Compound & Case & Method & Remark & C_Q(²H) [MHz] & Quadrupolar asymmetry parameter η$_{Q}$ \\
\hline
InGaZnO$_{4}$ (amorphous, quench rate = 270 K/ps) & H atom (neighbours Ga at 1.57 Å (which has 3 O); nearest O at 2.66 and 2.68 Å) at an O vacancy holding one H (charge -1; as H on metal; the missing O was bonded to 2 In, 1 Ga and 1 Zn; nearest metals In at 1.9 Å, Ga at 1.9 Å, Zn at 2.0 Å, In at 2.7 Å and Ga at 3.6 Å) & LAK on r2SCAN geometries & such values missed their lab check, which had only other elements; a learned potential made the glass; it may ionize in a larger cell; metals trap two of the electrons, and in HSE06 such forms are almost never as stable as charge +1 & 0.075 & 0.06 \\